Calculated properties

Formula & Case & Theory & Remark & Minimum energy thermochemically required for the reaction at 0 K [eV] \\
\hline
electron-impact appearance of py⁺ from gaseous YCl3(py), with neutral YCl3 and 2 e⁻ as co-products & py: pyridine & PBE0-D3(BJ)//ωB97X-D3(BJ) & not checked against measurements & 10.57 \\
the gas-phase dissociative ionization e⁻ + InMe2(iPr-amd) → InMe2⁺ + iPr-amd + 2 e⁻ & iPr-amd: N,N'-diisopropylacetamidinato & B2GP-PLYP-D3(BJ)//ωB97X-D3(BJ) & not checked against measurements & 9.71 \\
gas-phase dissociative electron attachment e⁻ + Se(NH2)(NEt2) → Se(NH2) + NEt2⁻ & - & B2GP-PLYP-D3(BJ)//ωB97X-D3(BJ) & not checked against measurements & 1.25 \\
gas-phase ion-pair formation e⁻ + MoO2(NMe2)2 → MoO2(NMe2)⁻ + NMe2⁺ (rearranged) + e⁻ & - & B2GP-PLYP-D3(BJ)//ωB97X-D3(BJ) & not checked against measurements & 7.85 \\
the gas-phase dissociative ionization e⁻ + BH2(NiPr2) → BH2 + NiPr2⁺ (rearranged) + 2 e⁻ & - & r2SCAN-D4//ωB97X-D3(BJ) & not checked against measurements & 9.97 \\
dissociative electron attachment to gas-phase SnF4(CO) yielding F⁻ and SnF3(CO) & - & CCSD(T)//ωB97X-D3(BJ) & not checked against measurements & 1.47 \\
the gas-phase dissociative ionization e⁻ + Mg(NH2)(NEt2) → Mg(NEt2)⁺ (rearranged) + NH2 + 2 e⁻ & - & CCSD(T)//ωB97X-D3(BJ) & not checked against measurements & 10.21 \\
gas-phase dissociative ionization e⁻ + Ti(OMe)4(OMe2) → Ti(OMe)4⁺ + Me2O + 2 e⁻ & - & PBE0-D3(BJ)//ωB97X-D3(BJ) & not checked against measurements & 8.98 \\
gas-phase dissociative ionization e⁻ + Mg(SiMe3)Cl → Mg(SiMe3) + Cl⁺ + 2 e⁻ & - & r2SCAN-D4//ωB97X-D3(BJ) & not checked against measurements & 17.86 \\
gas-phase ion-pair formation e⁻ + HfH(NMe2) → HfH⁻ + NMe2⁺ (rearranged) + e⁻ & - & ωB97M-V//ωB97X-D3(BJ) & not checked against measurements; the spin-orbit correction may lower a closed shell slightly too much & 9.55 \\
gas-phase ion-pair formation e⁻ + ScCl2(OtBu) → ScCl(OtBu)⁺ + Cl⁻ + e⁻ & - & CCSD(T)//ωB97X-D3(BJ) & not checked against measurements & 8.00 \\
gas-phase dissociative ionization e⁻ + W(CO)5(NMe3) → W(CO)4(NMe3) + CO⁺ + 2 e⁻ & - & B2GP-PLYP-D3(BJ)//ωB97X-D3(BJ) & not checked against measurements & 15.82 \\